Simulation summary

With r2SCAN, we obtain for V at the Σ3 (111)[1-10] symmetric tilt grain boundary in fcc Cu (one solute atom per 0.66 nm²) (remark: this method missed its lab check) an E_seg at the most favorable segregation site, relative to a substitutional site in bulk Cu (negative if bound) of 0.02 eV.